a free-standing (110) film of 6 cation layers cut from tetragonal (P42/nmc) Hf0.5Zr0.5O2, indexed on a 3.6 × 3.6 × 5.2 Å cell, Hf and Zr in alternate planes, with 1 NH3 taken up on each face per 26 Å² cell by HSE06 on r2SCAN+rVV10 geometries (remark: not checked against measurements; it may have no barrier to the lower form; sensitive to the arrangement of H; only metastable; the k-mesh can miss a band edge) => mean IE of the two faces 6.97 eV, Eea averaged over the two sides 1.71 eV, calculated band gap (counting any surface states) 5.26 eV
polar o-phase (Pca21) HfO2 (110) film with 8 layers of metal ions and vacuum on both sides, polar along c, each face carrying 1 NH in place of 1 O per 36 Å² by r2SCAN+rVV10 (remark: not checked against measurements; sensitive to the arrangement of H; the k-mesh can miss a band edge) => mean IE of the two faces 5.54 eV, Eea averaged over the two sides 1.48 eV, calculated band gap (counting any surface states) 4.06 eV
a free-standing (112) film of 12 cation layers cut from tetragonal (P42/nmc) ZrO2, indexed on a 3.6 × 3.6 × 5.2 Å cell, bare by one-shot HSE06 on r2SCAN+rVV10 orbitals and geometries (remark: not checked against measurements; the k-mesh can miss a band edge) => mean IE of the two faces 7.08 eV, Eea averaged over the two sides 1.91 eV, calculated band gap (counting any surface states) 5.16 eV